Task: estimate the HSE result for a Si dangling bond (backed by three Si, a model of the Pb1 centre) near the interface of Si(001)/SiO2 interface (0.7 Å into the Si from interface 2) (remark: one site in one model; one charge is only metastable; this method failed its lab check).
Answer: transition level above valence band of Si (+1/0) -0.14 eV, transition level below conduction band of Si (+1/0) 1.27 eV, transition level above valence band of amorphous SiO2 (+1/0) 3.72 eV and transition level below conduction band of amorphous SiO2 (+1/0) 3.75 eV

Task: estimate the r2SCAN+rVV10 result for the reaction Sn-O-H* + HfCl4 → Sn-O-HfCl3* + HCl (next cycle's ligand exchange; following O-H* + SnCl4 → O-SnCl3* + HCl and then O-SnCl3* + H2O → O-SnCl2(OH)* + HCl and then O-SnCl2(OH)* + H2O → O-SnCl(OH)2* + HCl and then O-SnCl(OH)2* + H2O → O-Sn(OH)3* + HCl; the grafted Sn is bonded to one O and one OH of the surface) on α-cristobalite SiO2(101) with 4.9 single silanols per nm² (1.63 nm² cell).
Answer: zero-point correction to the activation barrier (from the adsorbed state) -0.13 eV, zero-point correction to the transition-state energy (relative to the separated reactants) -0.08 eV, zero-point correction to the adsorption energy before reaction 0.04 eV and zero-point correction to the reaction energy (from the separated reactants to the separated products) -0.12 eV

Task: estimate the DD-PBE0 on HSE06 geometries result for a substitutional carbon impurity at the silicon site adjacent to hydrogen in an interstitial position in beta-Si3N4 (charge 0, spin 1/2, about Cs symmetry, nucleus: Si with 4 N at 1.72 to 1.77 Å, 2.72 Å from the atom with the most spin, mean of 2 alike) (remark: this charge is never the stable one; the isotropic part lacks core polarization).
Answer: isotropic ²⁹Si hyperfine coupling a -27.2 MHz and axial ²⁹Si hyperfine coupling b (A∥ = a + 2b) -1.86 MHz

Q: What does rev-vdW-DF2//r2SCAN+rVV10 give for the removal of one surface atom as PtH3(g) on initially bare Pt(111), after adsorbing 30.0 H per nm² (0.80 nm² cell) (remark: not checked against measurements; a rebuilt layer, which a real surface needn't reach; an upper bound)?
A: The removal energy (at the easiest site found, with any ligands taken from the surface) is 3.63 eV.

Q: What does optB88-vdW//r2SCAN+rVV10 give for SiCl4 adsorbed on clean Ge(100)-p(2×2) with buckled dimers (1.28 nm² cell) (remark: not checked against measurements)?
A: The molecular adsorption energy (negative if bound) is -0.52 eV.

Task: estimate the r2SCAN+rVV10 result for tetragonal P42/nmc Hf0.25Zr0.75O2 (stress-free, one quasi-random Zr24Hf8O64 cell) (remark: not checked against measurements).
Answer: Hill bulk modulus 199 GPa and Hill shear modulus 77 GPa

Task: estimate the PBE0-D3(BJ)//ωB97X-D3(BJ) result for the electron-attachment-induced fragmentation of vapor-phase SiClI2 into SiClI⁻ and neutral I (remark: not checked against measurements).
Answer: thermochemical threshold energy at 0 K 0.09 eV

Q: What does r²SCAN give for the Σ51 (551)[1-10] symmetric tilt grain boundary in rock-salt MgO (remark: from thin grains and few k-points, so it can be tenths of an eV off; a lower structure may exist)?
A: The highest occupied level relative to the bulk valence band maximum is 0.11 eV and the lowest empty level relative to the bulk conduction band minimum is -1.53 eV.